DFT (PBEsol) predicts that CsLaS2 in P63/mmc has a volume of 31 Å³/atom.
HSE06 hybrid DFT predicts that Hf2Zr2CrN5 in Immm (alternating spin-up and spin-down (110) planes) has a largest spin moment on one atom of 2.561 μB.
r2SCAN meta-GGA predicts that Cr6InSi in Pm-3 (under biaxial strain of -2% in the (001) plane) has a volume of 12 Å³/atom.
DFT (PBEsol) predicts that triclinic magnesium pyrovanadate (+0.5% uniaxial strain parallel to [010]) has an energy relative to the unstrained cell of 0.101 meV/atom and a uniaxial stress, positive in tension of 0.535 GPa.
DFT (PBEsol) gives La4IrSeS2 in P2/m (+1.2% uniaxial strain along [001]) a density of states within about 0.2 eV of the Fermi level of 0.741 states/eV per atom, an energy relative to the unstrained cell of 0.840 meV/atom and a uniaxial stress, positive in tension of 0.938 GPa.
HSE06 hybrid DFT predicts that ordered Y2Si0.5Ge0.5Te in Imma (ordered Imma structure with 46% unlike-atom pairs) has a calculated band gap of 0.0 eV.
r2SCAN meta-GGA predicts that calcium hafnate in P6_3/mmc has a mean electron mass of 0.58 m_e.
r2SCAN meta-GGA predicts that Pt2Ag3 in I4/mmm has an energy of formation of 0.0 eV/atom.
DFT-LDA gives Fe5CoRh2 in I4/mmm (-2.25% biaxial strain in the (001) plane, other dimensions held) a density of states within about 0.2 eV of the Fermi level of 1.070 states/eV per atom, a spin polarisation near the Fermi level of -35.71 %, a largest spin moment on one atom of 2.669 μB, an energy relative to the unstrained cell of 19.19 meV/atom and a mean in-plane stress, positive in tension of -11.72 GPa.
DD-PBE0 predicts that CsRbH2Cl4 in I422 has a calculated smallest direct gap of 8.565 eV.
HISS+SOC gives ZrAgGa in P6_3/mmc (lattice fixed to that of ZrCuGa) a density of states within about 0.2 eV of the Fermi level of 0.525 states/eV per atom.
DFT (PBEsol) predicts that Rb4AuH3 in Fmmm has a hole mass (harmonic mean over directions) of 0.954 m_e.
DFT (PBEsol) gives Cu2Ni in Cmcm a density of states within about 0.2 eV of the Fermi level of 0.537 states/eV per atom, a shear modulus (Hill average) of 73.22 GPa, a Young's modulus (Hill average) of 194.6 GPa, a Poisson's ratio (Hill average) of 0.329, a longitudinal speed of sound in a polycrystal of 5.528 km/s and a transverse speed of sound in a polycrystal of 2.790 km/s.
DFT-LDA gives arsenic monosulfide in C2/c (at a pressure of 3 GPa) (remark: doubtful) a mean electron mass of 0.37 m_e.
WC predicts that zirconia in P3_121 has a mean electron mass of 0.98 m_e.
r2SCAN meta-GGA gives ordered AlSb0.6As0.4 in C2 a density of 4.045 g/cm³, a mean distance to the nearest neighbour of 2.532 Å, a lattice constant a of 13.34 Å, a lattice constant b of 5.979 Å, a lattice constant c of 9.440 Å and a β of the conventional cell of 134.9 °.
r2SCAN meta-GGA gives Ag2SiSe3 in Cmc2_1 a calculated smallest direct gap of 1.222 eV.
DFT (PBEsol) predicts that Ni2AuZn in I4/mmm (under biaxial strain of -1.5% in the (001) plane) has a volume of 13 Å³/atom.
r2SCAN meta-GGA gives LaTlS2 in Imma a density of 5.965 g/cm³, a mean distance to the nearest neighbour of 2.956 Å, a lattice constant a of 8.491 Å, a lattice constant b of 12.29 Å and a lattice constant c of 8.697 Å.
DFT (PBEsol) predicts that W8Al in Immm (remark: doubtful: it relaxed to a cell whose proportions differ from the given one's by over 8%) has a volume of 16 Å³/atom.
DFT (PBEsol) predicts that PdPtNi2Si4 in P1 (ordered P1 structure with 33% unlike-atom pairs) has a density of states within about 0.4 eV of the Fermi level of 0.304 states/eV per atom and an energy relative to the Pm order of -1.311 meV/atom.
M06-SX predicts that LaZrSbO6 in P312 has a calculated smallest direct gap of 5.484 eV.
r2SCAN meta-GGA predicts that ZrTi4Ir in C2/m has a calculated band gap of 0.0 eV.
vdW-DF3-opt2 predicts that urea phase IV (CH4N2O) (at a pressure of 0.5 GPa) has a volume of 8 Å³/atom.
As measured, Cu2ZnGeS4 (wurtz-stannite, Pmn21) has a band gap of 2.25 eV (direct). HSE06 hybrid DFT predicts that copper zinc germanium sulfide in Ama2 has a calculated band gap of 1.6 eV.
MS2 predicts that LaMg2Si2 in P-3m1 has a volume of 24 Å³/atom.
DFT (PBEsol) gives LiLuNiSn in F-43m a hole mass (harmonic mean over directions) of 0.284 m_e, a shear modulus (Hill average) of 70.64 GPa, a Young's modulus (Hill average) of 171.9 GPa, an elastic constant C11 of 175.7 GPa and an elastic constant C12 of 63.79 GPa.
SCAN+rVV10 predicts that Ti5TeS3 in Cm (remark: doubtful: it includes the strain energy of another functional's geometry) has an energy of formation of -1.3 eV/atom.
SOGGA predicts that Nb3Ni4 in I4/mmm (under biaxial strain of +0.75% in the (110) plane) has a density of states within about 0.2 eV of the Fermi level of 0.693 states/eV per atom.
r2SCAN meta-GGA predicts that NaAgBaMnV2O8 in P3m1 has an energy of formation of -2.4 eV/atom.
r2SCAN meta-GGA predicts that Ag2PbSiO4 in I-4 has a volume of 14 Å³/atom.
revTPSS gives Ta2CN in I4_1/amd (remark: doubtful: it includes the strain energy of another functional's geometry) an energy of formation of -0.9 eV/atom.